Within DFT (PBEsol), a (001) film of BiAlO3 (about 10 Å thick (on the ordered crystal's own axes)) is found to have an ionization potential of 5.84 eV. Within N12, Bi2Pb2RbCs in Imm2 (remark: doubtful: it includes the strain energy of another functional's geometry) is found to have a formation energy of -0.21 eV per atom. Cu(i) (q = 0) in Zn2Cu2La in I4/mmm (25-atom simulation cell) was studied in r²SCAN+D3(BJ), where its density of states within about 0.4 eV of the Fermi level equals 0.556 states/eV per atom. Within DFT (PBEsol), Ga(i) (q = 0) in AlGa5As5Sb in Pm (24-atom simulation cell) is found to have a calculated gap between filled and empty levels of 0.000 eV. Fe9ZrHf2 in R-3m was studied in DFT (PBEsol), where its density of states within about 0.4 eV of the Fermi level equals 1.080 states/eV per atom, its spin polarisation near the Fermi level equals -9.93 % and its largest spin moment on one atom equals 1.747 μB. The (110) face of AlCo2Si in P4/mmm (t_film = 15.2 Å) was studied in HSE06 hybrid DFT, where its calculated band gap equals 0.00 eV. Within r2SCAN meta-GGA, the (110) face of InZnPtZr in F-43m (t_film = 9.3 Å) is found to have a mean distance to the nearest neighbour of 2.738 Å, a distance between the film's outermost nuclei of 8.198 Å and a shortest distance between two atoms of 2.665 Å. SnNi2Zr in P63/mmc was studied in DFT-LDA (remark: doubtful: it includes the strain energy of another functional's geometry), where its formation energy equals -0.50 eV per atom.